- barium titanium oxide (BaTiO$_{3}$) [C222$_{1}$], +1.5% strain applied along the [001] axis: WC calculated bandgap 2.2 eV; vs experimental value: unstrained BaTiO3 (perovskite, P4mm): band gap 3.3 eV (approximate)
- ZrHfPbBaO$_{6}$ [Pmmm]: DFT (r2SCAN) (remark: doubtful) conduction-band effective mass 0.67 mₑ
- Bi$_{2}$SbS$_{3}$ [P$\bar{3}$m1]: PET-OMat-S (machine-learned potential) C$_{11}$ 102.5 GPa, C$_{12}$ 84.56 GPa, C$_{13}$ 47.31 GPa, C$_{33}$ 54.25 GPa, C$_{44}$ 24.76 GPa
- Mg3Sb2 [P-3m1]: vdW-DF-C09 (remark: without LO-TO splitting) maximum zone-center phonon frequency (no LO-TO splitting) 258 cm-1